Compound	Case	Method	Remark	Segregation energy from substitutional solution in bulk molybdenum (negative when the solute is bound) [eV]
Pd at the Σ5 (001) twist grain boundary in bcc Mo	substituting on the most compressed Mo site, one solute atom per 0.99 nm²	r²SCAN	this method missed its lab check	-0.82